{"compound": "m-HfO₂(1̄11) surface with mixed hydroxylation, 2.3 bridging and 2.3 terminal OH per nm²", "system": "reaction O-H* + Sb(OEt)3 → O-Sb(OEt)2* + EtOH (first ligand exchange), in-plane supercell area 1.31 nm²", "method": "ωB97M-V//r²SCAN+rVV10", "remark": "not checked against measurements", "reaction energy from separated reactants to separated products, best site found [eV]": -1.85}
{"compound": "the reaction HI* → H* + I* on Ni/Si-terminated NiSi(111) precovered with 6.0 I per nm²", "system": "1.16 nm² cell", "method": "RPBE//rev-vdW-DF2", "remark": "not checked against measurements; an adsorbed state may be short-lived; the surface itself rearranges; the layer rearranges into a higher form than its reference, and a lower one may exist", "energy change of the surface reaction, each species adsorbed on its own [eV]": 0.25}
{"compound": "Si₂H₆* dissociation to SiH₃SiH₂* + H* on Cl/Rh(211) with 5.6 Cl atoms/nm²", "system": "slab cell with a surface area of 1.07 nm²", "method": "r²SCAN+rVV10//rev-vdW-DF2", "remark": "not checked against measurements; an adsorbed state may be short-lived; only a state on top of the layer, and a chemisorbed one may have been missed; it may split as it lands; a bond is so stretched that an adsorbate may be little more than its pieces; the slab's lower magnetic state isn't used", "energy change of the surface reaction, each species adsorbed on its own [eV]": -2.53}
{"compound": "dissociation of adsorbed COH into adsorbed CO and H on Mo/Si-terminated tetragonal MoSi₂(110)", "method": "r²SCAN+rVV10//rev-vdW-DF2", "remark": "not checked against measurements", "energy change of the surface reaction, each species adsorbed on its own [eV]": -0.69}
{"compound": "loss of one H atom from adsorbed CH₃CH₂I to the Ir(111) surface, leaving CH₃CHI* and H*, at a CH₂CHCH₂ precoverage of 2.9 per nm²", "system": "slab cell with a surface area of 1.03 nm²", "method": "optB88-vdW//rev-vdW-DF2", "remark": "not checked against measurements", "energy change of the surface reaction, each species adsorbed on its own [eV]": -0.03}
{"compound": "reaction Sc(CH3NCH2)* → Sc* + CH3NCH2* on Sc/Si-terminated ScSi(010) (axes c < a < b)", "method": "r²SCAN+rVV10//rev-vdW-DF2", "remark": "this method puts whole depositions too far uphill", "energy change of the surface reaction, each species adsorbed on its own [eV]": 1.81}
{"compound": "*MoO₂I₂ → *MoO₂I + *I over Mo(111)", "method": "rev-vdW-DF2", "remark": "this method puts whole depositions too far uphill; a bond is so stretched that an adsorbate may be little more than its pieces; a pose with a barely broken bond is lower", "energy change of the surface reaction, each species adsorbed on its own [eV]": -0.15}
{"compound": "reaction ZrCpCl3* → Zr(cyclo[CCHCHCHCH])Cl3* + H* on Al-terminated D023-ZrAl3(110)", "method": "optB88-vdW//rev-vdW-DF2", "remark": "this method puts whole depositions too far uphill", "energy change of the surface reaction, each species adsorbed on its own [eV]": -0.23}